At the HSE06 level, an O vacancy with 2 N in place of 2 O beside it near the interface of amorphous SiO2 on amorphous InGaZnO4 (model 2) (2.3 Å into the amorphous InGaZnO4 from interface 1) (remark: one site in one model; the defect moves or rebonds away from this site; an unsure charge correction; a lower structure may be missing; involves a charge at which two N have bonded as N2 or its anion; its depth differs with its charge; not checked against measurements) shows an energy of the passivating reaction with atom exchange against N2 and O2 molecules (negative when exothermic), Fermi level mid-gap in amorphous InGaZnO4 of 2.97 eV.

According to HISS, an O vacancy with 2 N in place of 2 O beside it near the interface of amorphous Al2O3 on monolayer MoS2 (1.5 Å into the amorphous Al2O3 from interface 1) (remark: one site in one model; includes a wider rearrangement of the stack; a lower structure may be missing; not checked against measurements) has a passivation reaction energy (negative if exothermic) exchanging atoms with N2 molecules and O2 molecules (Fermi level at mid-gap of monolayer MoS2) of 9.78 eV.